First-principles data

According to HSE12, Pb2Mg4BaSi (P4/mmm) has a computed band gap of 0.00 eV.